SevenNet-0 (machine-learned potential) gives Fe5Co2Ni (P42/mmc) a ΔH_f of -0.1 eV atom⁻¹. SCAN predicts that AsVO4 (I4_1/a, #88) has a ΔH_f of -1.8 eV atom⁻¹.